DFT results

A free-standing (111) slab, 1.13 nm thick, of Pt (space group Fm-3m) (5 atomic layers, with 7.5 Cl atoms/nm² adsorbed in an ordered layer on the top face) was studied in GGA-PBEsol (remark: not checked against measurements; the adsorbed atoms are so close that they probably repel and overlap), where its adsorption energy per Cl atom (against ½ Cl2, negative if bound, without zero-point energy) equals -1.00 eV.